Relaxed structures from a DFT study of atomic H adsorbed on Al-terminated RuAl(100) precovered with 13.0 H per nm²

They can include metastable forms and reference structures, such as a clean host or a free molecule. Learned potentials proposed many of the starting structures, and made any amorphous part.

A slab (Al48H15Ru36), relaxed in rev-vdW-DF2 with the first 48 atoms held:
99
Lattice="10.7907 0 0 -4.1503 9.9606 0 0 0 25" pbc="T T F"
Al 0 0 6
Al 4.15 0.83 6
Al 8.3 1.66 6
Al 1.66 2.49 6
Al 5.81 3.32 6
Al -0.83 4.15 6
Al 3.32 4.98 6
Al 7.471 5.81 6
Al 0.83 6.64 6
Al 4.98 7.471 6
Al -1.66 8.3 6
Al 2.49 9.131 6
Ru 2.075 0.415 7.496
Ru 6.225 1.245 7.496
Ru -0.415 2.075 7.496
Ru 3.735 2.905 7.496
Ru 7.886 3.735 7.496
Ru 1.245 4.565 7.496
Ru 5.395 5.395 7.496
Ru -1.245 6.225 7.496
Ru 2.905 7.056 7.496
Ru 7.055 7.886 7.496
Ru 0.415 8.716 7.496
Ru 4.565 9.546 7.496
Al 0 0 8.993
Al 4.15 0.83 8.993
Al 8.3 1.66 8.993
Al 1.66 2.49 8.993
Al 5.81 3.32 8.993
Al -0.83 4.15 8.993
Al 3.32 4.98 8.993
Al 7.471 5.81 8.993
Al 0.83 6.64 8.993
Al 4.98 7.471 8.993
Al -1.66 8.3 8.993
Al 2.49 9.131 8.993
Ru 2.075 0.415 10.489
Ru 6.225 1.245 10.489
Ru -0.415 2.075 10.489
Ru 3.735 2.905 10.489
Ru 7.886 3.735 10.489
Ru 1.245 4.565 10.489
Ru 5.395 5.395 10.489
Ru -1.245 6.225 10.489
Ru 2.905 7.056 10.489
Ru 7.055 7.886 10.489
Ru 0.415 8.716 10.489
Ru 4.565 9.546 10.489
Al 10.755 0.024 11.944
Al 4.17 0.859 11.939
Al 7.451 5.782 11.939
Al 0.865 6.617 11.944
Al -1.66 8.3 11.923
Al 8.306 1.657 11.998
Al 1.655 2.508 11.986
Al 5.81 3.32 11.998
Al -0.825 4.133 11.986
Al 3.315 4.984 11.998
Al 4.962 7.468 11.986
Al 2.508 9.133 11.986
Ru 2.073 0.408 13.44
Ru -1.243 6.232 13.44
Ru 7.061 7.89 13.44
Ru 0.41 8.711 13.44
Ru 6.236 1.245 13.559
Ru -0.417 2.097 13.571
Ru 3.732 2.915 13.559
Ru 7.889 3.726 13.559
Ru 1.247 4.544 13.571
Ru 5.385 5.395 13.559
Ru 2.926 7.062 13.571
Ru 4.545 9.539 13.571
Al 4.106 0.764 14.701
Al 7.514 5.876 14.701
Al 0.774 6.678 14.702
Al -1.66 8.301 14.733
Al -4.094 9.923 14.702
Al 8.312 1.653 15.01
Al 1.672 2.414 14.995
Al 5.811 3.32 14.989
Al -0.841 4.227 14.995
Al 3.309 4.988 15.01
Al 5.056 7.489 14.995
Al 2.415 9.112 14.995
H 6.242 1.263 15.228
H -0.437 2.147 15.238
H 3.745 2.928 15.228
H 7.876 3.713 15.228
H 1.268 4.491 15.238
H 5.378 5.378 15.228
H 2.981 7.063 15.238
H 4.488 9.538 15.238
H 8.347 1.629 16.603
H 1.694 2.346 16.593
H 5.811 3.32 16.585
H -0.864 4.294 16.593
H 3.274 5.011 16.603
H 5.126 7.494 16.593
H 2.344 9.107 16.593

A slab (Al48H15Ru36), relaxed in rev-vdW-DF2 with the first 48 atoms held:
99
Lattice="10.7907 0 0 -4.1503 9.9606 0 0 0 25" pbc="T T F"
Al 0 0 6
Al 4.15 0.83 6
Al 8.3 1.66 6
Al 1.66 2.49 6
Al 5.81 3.32 6
Al -0.83 4.15 6
Al 3.32 4.98 6
Al 7.471 5.81 6
Al 0.83 6.64 6
Al 4.98 7.471 6
Al -1.66 8.3 6
Al 2.49 9.131 6
Ru 2.075 0.415 7.496
Ru 6.225 1.245 7.496
Ru -0.415 2.075 7.496
Ru 3.735 2.905 7.496
Ru 7.886 3.735 7.496
Ru 1.245 4.565 7.496
Ru 5.395 5.395 7.496
Ru -1.245 6.225 7.496
Ru 2.905 7.056 7.496
Ru 7.055 7.886 7.496
Ru 0.415 8.716 7.496
Ru 4.565 9.546 7.496
Al 0 0 8.993
Al 4.15 0.83 8.993
Al 8.3 1.66 8.993
Al 1.66 2.49 8.993
Al 5.81 3.32 8.993
Al -0.83 4.15 8.993
Al 3.32 4.98 8.993
Al 7.471 5.81 8.993
Al 0.83 6.64 8.993
Al 4.98 7.471 8.993
Al -1.66 8.3 8.993
Al 2.49 9.131 8.993
Ru 2.075 0.415 10.489
Ru 6.225 1.245 10.489
Ru -0.415 2.075 10.489
Ru 3.735 2.905 10.489
Ru 7.886 3.735 10.489
Ru 1.245 4.565 10.489
Ru 5.395 5.395 10.489
Ru -1.245 6.225 10.489
Ru 2.905 7.056 10.489
Ru 7.055 7.886 10.489
Ru 0.415 8.716 10.489
Ru 4.565 9.546 10.489
Al -0.849 4.121 11.939
Al 3.356 4.957 11.944
Al 0.83 6.64 11.923
Al -1.696 8.324 11.944
Al 2.509 9.16 11.939
Al 4.146 0.848 11.986
Al 8.3 1.66 11.999
Al 1.665 2.473 11.986
Al 5.805 3.324 11.998
Al 7.452 5.808 11.986
Al 4.998 7.473 11.986
Al -4.145 9.957 11.998
Ru 1.247 4.572 13.44
Ru -1.24 6.23 13.44
Ru 2.9 7.051 13.439
Ru 0.413 8.709 13.439
Ru 2.074 0.437 13.571
Ru 6.222 1.255 13.559
Ru -0.411 2.066 13.559
Ru 3.737 2.884 13.572
Ru 7.875 3.735 13.559
Ru 5.416 5.402 13.572
Ru 7.035 7.879 13.571
Ru 4.575 9.546 13.559
Al -0.786 4.216 14.701
Al 3.264 5.018 14.703
Al 0.83 6.64 14.733
Al -1.603 8.263 14.703
Al 2.446 9.064 14.701
Al 4.162 0.753 14.995
Al 8.3 1.66 14.989
Al 1.649 2.567 14.995
Al 5.799 3.328 15.01
Al 7.546 5.829 14.995
Al 4.905 7.452 14.995
Al -4.139 9.953 15.01
H 2.053 0.487 15.238
H 6.236 1.267 15.228
H -0.425 2.053 15.228
H 3.758 2.832 15.238
H 7.869 3.717 15.228
H 5.471 5.403 15.238
H 6.979 7.878 15.238
H 4.582 9.563 15.228
H 4.184 0.686 16.593
H 8.301 1.66 16.585
H 1.626 2.634 16.593
H 5.764 3.351 16.603
H 7.616 5.834 16.593
H 4.834 7.447 16.593
H -4.104 9.93 16.603

A slab (Al48H15Ru36), relaxed in rev-vdW-DF2 with the first 48 atoms held:
99
Lattice="10.7907 0 0 -4.1503 9.9606 0 0 0 25" pbc="T T F"
Al 0 0 6
Al 4.15 0.83 6
Al 8.3 1.66 6
Al 1.66 2.49 6
Al 5.81 3.32 6
Al -0.83 4.15 6
Al 3.32 4.98 6
Al 7.471 5.81 6
Al 0.83 6.64 6
Al 4.98 7.471 6
Al -1.66 8.3 6
Al 2.49 9.131 6
Ru 2.075 0.415 7.496
Ru 6.225 1.245 7.496
Ru -0.415 2.075 7.496
Ru 3.735 2.905 7.496
Ru 7.886 3.735 7.496
Ru 1.245 4.565 7.496
Ru 5.395 5.395 7.496
Ru -1.245 6.225 7.496
Ru 2.905 7.056 7.496
Ru 7.055 7.886 7.496
Ru 0.415 8.716 7.496
Ru 4.565 9.546 7.496
Al 0 0 8.993
Al 4.15 0.83 8.993
Al 8.3 1.66 8.993
Al 1.66 2.49 8.993
Al 5.81 3.32 8.993
Al -0.83 4.15 8.993
Al 3.32 4.98 8.993
Al 7.471 5.81 8.993
Al 0.83 6.64 8.993
Al 4.98 7.471 8.993
Al -1.66 8.3 8.993
Al 2.49 9.131 8.993
Ru 2.075 0.415 10.489
Ru 6.225 1.245 10.489
Ru -0.415 2.075 10.489
Ru 3.735 2.905 10.489
Ru 7.886 3.735 10.489
Ru 1.245 4.565 10.489
Ru 5.395 5.395 10.489
Ru -1.245 6.225 10.489
Ru 2.905 7.056 10.489
Ru 7.055 7.886 10.489
Ru 0.415 8.716 10.489
Ru 4.565 9.546 10.489
Al -0.833 4.129 11.931
Al 3.33 4.958 11.933
Al 7.468 5.811 11.931
Al 0.84 6.625 11.924
Al -1.693 8.318 11.931
Al 2.514 9.158 11.933
Al 0.001 0.005 11.986
Al 4.143 0.858 11.975
Al 8.303 1.642 11.987
Al 1.661 2.487 11.986
Al 5.795 3.315 11.978
Al 4.995 7.478 11.973
Ru 0.408 8.733 13.413
Ru 7.86 3.703 13.53
Ru 1.244 4.559 13.545
Ru 5.423 5.4 13.541
Ru -1.227 6.225 13.482
Ru 2.917 7.051 13.459
Ru 2.073 0.432 13.566
Ru 6.219 1.255 13.568
Ru -0.414 2.066 13.563
Ru 3.734 2.894 13.58
Ru 7.036 7.901 13.561
Ru 4.576 9.539 13.576
Al -0.853 4.181 14.691
Al 3.323 5.035 14.691
Al 7.531 5.823 14.694
Al 0.848 6.739 14.714
Al -1.59 8.28 14.699
Al 2.434 9.065 14.695
Al 4.167 0.752 14.986
Al 8.299 1.639 14.987
Al 1.666 2.482 15.001
Al 5.787 3.311 14.996
Al 4.903 7.457 14.999
Al -4.145 9.957 15.007
H 2.06 0.441 15.236
H 6.236 1.267 15.239
H -0.419 2.092 15.237
H 7.843 3.697 15.21
H 1.249 4.556 15.226
H 5.529 5.411 15.216
H 7.012 7.879 15.237
H 4.581 9.551 15.247
H 3.728 2.881 15.253
H 4.172 0.703 16.587
H 8.302 1.685 16.586
H 1.628 2.59 16.598
H 5.803 3.422 16.593
H 4.957 7.396 16.6
H -4.091 9.934 16.602

A slab (Al48H15Ru36), relaxed in rev-vdW-DF2 with the first 48 atoms held:
99
Lattice="10.7907 0 0 -4.1503 9.9606 0 0 0 25" pbc="T T F"
Al 0 0 6
Al 4.15 0.83 6
Al 8.3 1.66 6
Al 1.66 2.49 6
Al 5.81 3.32 6
Al -0.83 4.15 6
Al 3.32 4.98 6
Al 7.471 5.81 6
Al 0.83 6.64 6
Al 4.98 7.471 6
Al -1.66 8.3 6
Al 2.49 9.131 6
Ru 2.075 0.415 7.496
Ru 6.225 1.245 7.496
Ru -0.415 2.075 7.496
Ru 3.735 2.905 7.496
Ru 7.886 3.735 7.496
Ru 1.245 4.565 7.496
Ru 5.395 5.395 7.496
Ru -1.245 6.225 7.496
Ru 2.905 7.056 7.496
Ru 7.055 7.886 7.496
Ru 0.415 8.716 7.496
Ru 4.565 9.546 7.496
Al 0 0 8.993
Al 4.15 0.83 8.993
Al 8.3 1.66 8.993
Al 1.66 2.49 8.993
Al 5.81 3.32 8.993
Al -0.83 4.15 8.993
Al 3.32 4.98 8.993
Al 7.471 5.81 8.993
Al 0.83 6.64 8.993
Al 4.98 7.471 8.993
Al -1.66 8.3 8.993
Al 2.49 9.131 8.993
Ru 2.075 0.415 10.489
Ru 6.225 1.245 10.489
Ru -0.415 2.075 10.489
Ru 3.735 2.905 10.489
Ru 7.886 3.735 10.489
Ru 1.245 4.565 10.489
Ru 5.395 5.395 10.489
Ru -1.245 6.225 10.489
Ru 2.905 7.056 10.489
Ru 7.055 7.886 10.489
Ru 0.415 8.716 10.489
Ru 4.565 9.546 10.489
Al 3.335 4.952 11.946
Al 7.457 5.806 11.945
Al 0.836 6.637 11.923
Al -1.692 8.317 11.946
Al 2.512 9.161 11.939
Al 0.003 0.019 12.001
Al 4.144 0.848 11.985
Al 8.308 1.652 11.999
Al 1.661 2.473 11.997
Al 5.81 3.323 11.995
Al -0.85 4.117 11.974
Al 4.999 7.476 11.979
Ru 2.911 7.056 13.437
Ru 0.419 8.71 13.433
Ru 1.213 4.571 13.454
Ru -1.219 6.214 13.452
Ru 2.076 0.43 13.573
Ru 6.223 1.254 13.555
Ru -0.413 2.091 13.581
Ru 3.743 2.885 13.564
Ru 7.891 3.714 13.551
Ru 5.393 5.399 13.566
Ru 7.029 7.902 13.564
Ru 4.578 9.544 13.566
Al 3.222 5.009 14.705
Al 7.542 5.817 14.688
Al 0.854 6.646 14.737
Al -1.588 8.25 14.702
Al 2.445 9.069 14.703
Al 0.015 0.019 15.017
Al 4.16 0.753 14.993
Al 8.308 1.659 15.005
Al 1.651 2.576 15
Al 5.8 3.318 15
Al -0.782 4.225 15.014
Al 4.896 7.456 14.997
H 2.059 0.493 15.238
H 6.233 1.265 15.224
H -0.433 2.083 15.246
H 3.768 2.832 15.23
H 7.887 3.702 15.222
H 5.469 5.405 15.237
H 6.997 7.881 15.24
H 4.587 9.558 15.234
H 4.198 0.693 16.591
H 8.252 1.602 16.597
H 1.692 2.607 16.596
H 5.804 3.397 16.595
H -0.887 4.237 16.609
H 4.895 7.42 16.598
H -4.1 9.927 16.609

A slab (Al48H15Ru36), relaxed in rev-vdW-DF2 with the first 48 atoms held:
99
Lattice="10.7907 0 0 -4.1503 9.9606 0 0 0 25" pbc="T T F"
Al 0 0 6
Al 4.15 0.83 6
Al 8.3 1.66 6
Al 1.66 2.49 6
Al 5.81 3.32 6
Al -0.83 4.15 6
Al 3.32 4.98 6
Al 7.471 5.81 6
Al 0.83 6.64 6
Al 4.98 7.471 6
Al -1.66 8.3 6
Al 2.49 9.131 6
Ru 2.075 0.415 7.496
Ru 6.225 1.245 7.496
Ru -0.415 2.075 7.496
Ru 3.735 2.905 7.496
Ru 7.886 3.735 7.496
Ru 1.245 4.565 7.496
Ru 5.395 5.395 7.496
Ru -1.245 6.225 7.496
Ru 2.905 7.056 7.496
Ru 7.055 7.886 7.496
Ru 0.415 8.716 7.496
Ru 4.565 9.546 7.496
Al 0 0 8.993
Al 4.15 0.83 8.993
Al 8.3 1.66 8.993
Al 1.66 2.49 8.993
Al 5.81 3.32 8.993
Al -0.83 4.15 8.993
Al 3.32 4.98 8.993
Al 7.471 5.81 8.993
Al 0.83 6.64 8.993
Al 4.98 7.471 8.993
Al -1.66 8.3 8.993
Al 2.49 9.131 8.993
Ru 2.075 0.415 10.489
Ru 6.225 1.245 10.489
Ru -0.415 2.075 10.489
Ru 3.735 2.905 10.489
Ru 7.886 3.735 10.489
Ru 1.245 4.565 10.489
Ru 5.395 5.395 10.489
Ru -1.245 6.225 10.489
Ru 2.905 7.056 10.489
Ru 7.055 7.886 10.489
Ru 0.415 8.716 10.489
Ru 4.565 9.546 10.489
Al 0.015 0.024 11.941
Al 3.302 4.954 11.945
Al 7.501 5.788 11.945
Al 4.98 7.47 11.933
Al -1.658 8.299 11.945
Al 2.464 9.155 11.941
Al 4.157 0.833 11.989
Al 8.297 1.666 11.994
Al 1.659 2.502 11.989
Al 5.813 3.313 11.995
Al -0.832 4.143 11.989
Al 0.826 6.638 11.989
Ru 5.391 5.433 13.441
Ru 2.935 7.068 13.443
Ru 4.569 9.508 13.44
Ru 7.013 7.872 13.468
Ru 2.08 0.442 13.551
Ru 6.218 1.267 13.571
Ru -0.413 2.085 13.558
Ru 3.735 2.896 13.561
Ru 7.893 3.708 13.567
Ru 1.235 4.565 13.566
Ru -1.216 6.205 13.562
Ru 0.403 8.716 13.556
Al 3.374 5.055 14.703
Al 7.401 5.832 14.709
Al -1.739 8.282 14.681
Al 2.563 9.092 14.709
Al 6.576 9.898 14.71
Al 4.171 0.836 15.007
Al 8.313 1.557 14.986
Al 1.658 2.504 15
Al 5.798 3.423 14.985
Al -0.844 4.145 15.02
Al 0.941 6.662 14.983
Al 4.961 7.466 15.066
H 2.07 0.436 15.229
H 6.202 1.32 15.238
H -0.404 2.092 15.227
H 3.726 2.897 15.232
H 7.909 3.643 15.232
H 1.233 4.554 15.235
H -1.184 6.233 15.238
H 0.34 8.709 15.228
H 4.15 0.75 16.601
H 8.34 1.517 16.584
H 1.659 2.487 16.596
H 5.777 3.456 16.584
H -0.877 4.178 16.613
H 0.919 6.699 16.584
H 4.977 7.47 16.67

A slab (Al48H14Ru36), relaxed in rev-vdW-DF2 with the first 48 atoms held:
98
Lattice="10.7907 0 0 -4.1503 9.9606 0 0 0 25" pbc="T T F"
Al 0 0 6
Al 4.15 0.83 6
Al 8.3 1.66 6
Al 1.66 2.49 6
Al 5.81 3.32 6
Al -0.83 4.15 6
Al 3.32 4.98 6
Al 7.471 5.81 6
Al 0.83 6.64 6
Al 4.98 7.471 6
Al -1.66 8.3 6
Al 2.49 9.131 6
Ru 2.075 0.415 7.496
Ru 6.225 1.245 7.496
Ru -0.415 2.075 7.496
Ru 3.735 2.905 7.496
Ru 7.886 3.735 7.496
Ru 1.245 4.565 7.496
Ru 5.395 5.395 7.496
Ru -1.245 6.225 7.496
Ru 2.905 7.056 7.496
Ru 7.055 7.886 7.496
Ru 0.415 8.716 7.496
Ru 4.565 9.546 7.496
Al 0 0 8.993
Al 4.15 0.83 8.993
Al 8.3 1.66 8.993
Al 1.66 2.49 8.993
Al 5.81 3.32 8.993
Al -0.83 4.15 8.993
Al 3.32 4.98 8.993
Al 7.471 5.81 8.993
Al 0.83 6.64 8.993
Al 4.98 7.471 8.993
Al -1.66 8.3 8.993
Al 2.49 9.131 8.993
Ru 2.075 0.415 10.489
Ru 6.225 1.245 10.489
Ru -0.415 2.075 10.489
Ru 3.735 2.905 10.489
Ru 7.886 3.735 10.489
Ru 1.245 4.565 10.489
Ru 5.395 5.395 10.489
Ru -1.245 6.225 10.489
Ru 2.905 7.056 10.489
Ru 7.055 7.886 10.489
Ru 0.415 8.716 10.489
Ru 4.565 9.546 10.489
Al 4.178 0.845 11.943
Al 7.451 5.779 11.946
Al -1.657 8.3 11.93
Al 10.755 0.023 11.951
Al 8.312 1.657 12.005
Al 1.637 2.51 11.984
Al 5.824 3.32 12.001
Al -0.829 4.132 11.995
Al 3.311 5 12
Al 0.864 6.622 11.955
Al 4.961 7.467 11.992
Al 2.507 9.128 11.995
Ru 2.078 0.413 13.433
Ru -1.244 6.232 13.445
Ru 7.061 7.887 13.448
Ru 3.722 2.91 13.47
Ru 0.405 8.728 13.465
Ru 6.247 1.241 13.557
Ru -0.405 2.099 13.584
Ru 7.88 3.72 13.57
Ru 1.243 4.545 13.581
Ru 5.386 5.392 13.565
Ru 2.927 7.055 13.583
Ru 4.549 9.537 13.577
Al 4.104 0.849 14.72
Al 7.512 5.865 14.712
Al 0.776 6.683 14.715
Al -1.66 8.305 14.741
Al -4.086 9.93 14.711
Al 8.319 1.662 15.025
Al 1.749 2.435 15.02
Al 5.714 3.288 15
Al -0.847 4.218 15.008
Al 3.324 4.908 15.016
Al 5.045 7.484 15.008
Al 2.413 9.109 15.008
H 6.296 1.247 15.223
H -0.407 2.143 15.249
H 7.829 3.706 15.236
H 1.233 4.532 15.247
H 5.415 5.396 15.232
H 2.981 7.024 15.248
H 4.492 9.541 15.243
H 8.355 1.624 16.618
H 1.661 2.35 16.616
H 5.793 3.302 16.596
H -0.878 4.303 16.604
H 3.284 4.983 16.61
H 5.136 7.492 16.604
H 2.356 9.109 16.606
